Crystal; Case; Functional; Result
gaseous BMe2(NSi2H6); name: (disilylamino)dimethylborane; ωB97M-V without VV10//ωB97X-D3(BJ); dipole moment 0.43 D
gaseous Ta(N(CH3)2)4(SiH3); -; ωB97X-D3(BJ); dipole moment 3.76 D
gaseous V(NEtMe)4; name: tetrakis(ethylmethylamido)vanadium; ωB97M-V without VV10//ωB97X-D3(BJ); dipole moment 0.14 D
gaseous Si(NH2)3(OCH(CH3)2); -; ωB97X-D3(BJ); dipole moment 1.08 D
isolated neutral In–Xe atom pair; positive sign corresponds to δ+ on Xe, lowest electronic state obtained; scalar-relativistic r2SCAN; "dipole moment at a separation of 0.35 Å 3.20 D; dipole moment at a separation of 0.4 Å 3.64 D; dipole moment at a separation of 0.45 Å 1.72 D; dipole moment at a separation of 0.5 Å 1.53 D; dipole moment at a separation of 0.6 Å -0.19 D; dipole moment at a separation of 0.7 Å 0.75 D"
gaseous Mg(O2CH)2; name: bis(formato)magnesium; ωB97M-V without VV10//ωB97X-D3(BJ); dipole moment 0.00 D
gaseous GeH2(NCMe); NCMe: acetonitrile; PBE0-D3(BJ); "dipole moment 6.94 D; E_HOMO -5.52 eV; computed ε_LUMO − ε_HOMO 4.79 eV; vibrational zero-point energy 157.9 kJ/mol; entropy at 298 K and standard pressure 349 J/(mol K); harmonic IR peak position of the most intense band 1897 cm^-1"
gaseous AsH2(NCO); -; PBE0-D3(BJ); "dipole moment 2.78 D; E_HOMO -7.80 eV; computed ε_LUMO − ε_HOMO 6.74 eV; vibrational zero-point energy 76.3 kJ/mol; entropy at 298 K and standard pressure 309 J/(mol K); harmonic IR peak position of the most intense band 2354 cm^-1"
gaseous RhH(PF3)2; -; ωB97X-D3(BJ); dipole moment 2.06 D
gaseous Ru(dmbd)(CO)3; name: tricarbonyl(2,3-dimethylbutadiene)ruthenium; ωB97M-V without VV10//ωB97X-D3(BJ); dipole moment 2.63 D
isolated neutral Na–Ti atom pair; positive sign corresponds to δ+ on Ti, lowest electronic state obtained; scalar-relativistic r2SCAN; "dipole moment at a separation of 0.125 Å -0.77 D; dipole moment at a separation of 0.15 Å -0.44 D; dipole moment at a separation of 0.2 Å -3.35 D; dipole moment at a separation of 0.25 Å -3.75 D; dipole moment at a separation of 0.3 Å 3.74 D; dipole moment at a separation of 0.35 Å 4.05 D"
gaseous Rh(acac)(CO); name: (acetylacetonato)(carbonyl)rhodium; ωB97M-V without VV10//ωB97X-D3(BJ); dipole moment 2.93 D
gaseous SiF2I2; name: difluorodiiodosilane; ωB97M-V without VV10//ωB97X-D3(BJ); dipole moment 1.19 D
gaseous SiH3(NsBu2); -; PBE0-D3(BJ); "dipole moment 1.30 D; E_HOMO -6.19 eV; computed ε_LUMO − ε_HOMO 5.99 eV; vibrational zero-point energy 728.0 kJ/mol; entropy at 298 K and standard pressure 487 J/(mol K); harmonic IR peak position of the most intense band 971 cm^-1"
gaseous Cr(C6H6)2; from the crystal with space group Pa-3, 4 formula units per primitive cell; rev-vdW-DF2; "dipole moment 0.00 D; minimum harmonic wave number 48 cm^-1; mean bond length ⟨d(Cr–C)⟩ 2.132 angstrom"
gaseous CH2(SiCl3)2; name: bis(trichlorosilyl)methane; ωB97M-V without VV10//ωB97X-D3(BJ); "dipole moment 1.28 D; mean static electronic polarisability 20.3 Å^3"